Simulation summary

| Compound | Space group | Theory | Ga<sub>3</sub>PAs<sub>2</sub>–In<sub>3</sub>PAs<sub>2</sub> mixing energy (Imm2 endmembers as reference) [meV/atom] |
|---|---|---|---|
| InGa<sub>2</sub>PAs<sub>2</sub> | Imm2, #44 | PBE | 6.711 |